Computed values

Calculations on Ti$_{3}$Cu (Pm$\bar{3}$m) with BLYP yield a lowest q = 0 optical phonon frequency ν$_{opt}$ (minus sign if imaginary) of 136.3 cm⁻¹.
Calculations on MnN2O2 (P-3m1) with HSE yield a largest single-site spin moment (m$_{max}$) of 3.100 μB.
With GGA-PBEsol, we obtain for BaSrCd2 (R3m) (on the lattice of BaSrZn2) a θ$_{D}$ from elastic constants of 85.55 K.
Calculations on RbCN (R3m) with RPA@r2SCAN yield a formation energy per atom of -0.41 eV per atom. Measurements on RbCN (Fm-3m) find a formation enthalpy of -117 kJ/mol, or -0.404 eV/atom (298.15 K).